DFT results

methylated amorphous SiO2 with 2.8 Si-CH3/nm² and 1.4 OH/nm² (model of SiOCH), reaction O-H* + SiMe3Cl → O-SiMe3* + HCl (SiMe3Cl = chlorotrimethylsilane), A = 1.45 nm² per cell
functional: HSE06-D3(BJ)//r²SCAN+rVV10
remark: r2SCAN+rVV10 missed its lab check on barriers; one patch of a glass that a learned potential made; the slab may have a lower form
activation barrier (from the adsorbed state): 1.43 eV
transition-state energy (relative to the separated reactants): 0.70 eV

Si(001)-(2×1)-H surface with SB steps (unrebonded), reaction GeH4(g) + H* → GeH3* + H2(g) (exchange with a surface group; the molecule's Ge atom gives one of its own H atoms to the leaving group, and takes the surface's) at a surface Si atom at a step's edge, A = 4.73 nm² per surface cell
functional: rev-vdW-DF2//r²SCAN+rVV10
remark: not checked against measurements; the saddle covers only part of the step
activation barrier (from the adsorbed state): 1.93 eV
transition-state energy (relative to the separated reactants): 1.73 eV
reverse barrier (from the adsorbed products): 1.93 eV
overall barrier (largest rise from any state to a later one, desorption included): 1.93 eV